Simulation summary

According to optB88-vdW, TiVCSi (space group P-3m1) has a volume of 12.2 Å³ per atom.
According to GGA-PBEsol, W2Ru5Al (space group Amm2, #38) has a volume of 14.0 Å³ per atom.